{"formula": "KHgTlTe", "sg": "F4̄3m", "case": "(1 1 0) surface, 5.7 Å thick layer", "xc": "PBEsol", "remark": "doubtful: the cells may differ in a second way, such as a distortion that only some of them made, so their differences needn't come from the stated change", "CBM depth below vacuum [eV]": 2.56}
{"formula": "GaNbO4", "sg": "P2/c", "case": "(010) surface, 16.7 Å film", "xc": "WC", "CBM depth below vacuum [eV]": 4.47}
{"formula": "Zn₄O₃S", "sg": "I4̄2m", "case": "(1 0 0) surface, 7.2 Å thick layer", "xc": "PBEsol", "CBM depth below vacuum [eV]": 4.51}
{"formula": "ZrCo4P2", "sg": "P42/mnm", "case": "(001) surface, 3.5 Å film", "xc": "HSE06", "remark": "doubtful", "CBM depth below vacuum [eV]": 4.03}
{"formula": "Sc₂Te₃ (scandium(III) telluride)", "sg": "R3̄c", "case": "(0001) surface, 13.2 Å thick layer", "xc": "HSE06", "CBM depth below vacuum [eV]": 4.92}
{"formula": "ordered In₀.₈Ga₀.₂As", "sg": "I4̄", "case": "(1 0 0) surface, 14.2 Å thick layer", "xc": "MS0", "CBM depth below vacuum [eV]": 3.76}
{"formula": "LiBa₂AlS₄", "sg": "P2₁/m", "case": "(1 0 0) surface, 13.7 Å thick layer", "xc": "vdW-DF3-opt2", "CBM depth below vacuum [eV]": 3.54}
{"formula": "AgCd₂AlSe₄", "sg": "I4̄2m", "case": "(1 0 0) surface, 12.0 Å thick layer", "xc": "HISS", "CBM depth below vacuum [eV]": 4.68}
{"formula": "RbK4CuSb2", "sg": "R-3m", "case": "(11-20) surface, 11.8 Å film", "xc": "r2SCAN+D4", "CBM depth below vacuum [eV]": 1.93}
{"formula": "BiInTe₃", "sg": "P2₁/m", "case": "2D sheet, layer number N = 1", "xc": "HSE06+D3", "CBM depth below vacuum [eV]": 4.46}
{"formula": "ordered InP₀.₅As₀.₅", "sg": "Pmn2₁", "case": "(1 0 0) surface, 10.6 Å thick layer", "xc": "PBEsol", "CBM depth below vacuum [eV]": 4.15}
{"formula": "CaAg₂Se₂", "sg": "P3̄m1", "case": "(112̄0) surface, 6.4 Å thick layer", "xc": "LDA", "CBM depth below vacuum [eV]": 4.21}
{"formula": "Ca₂SnO₄ (calcium orthostannate)", "sg": "Pbam", "case": "(1 0 0) surface, 8.6 Å thick layer", "xc": "PBEsol", "CBM depth below vacuum [eV]": 3.87}
{"formula": "Al3P2Sb", "sg": "Imm2", "case": "(100) surface, 12.1 Å film", "xc": "r2SCAN", "CBM depth below vacuum [eV]": 4.27}
{"formula": "MgCdHg3Te5", "sg": "Imm2", "case": "(010) surface, 4.6 Å film", "xc": "HSE06", "CBM depth below vacuum [eV]": 3.50}
{"formula": "YScCS", "sg": "R3m", "case": "(112̄0) surface, 8.9 Å thick layer", "xc": "r2SCAN", "CBM depth below vacuum [eV]": 3.09}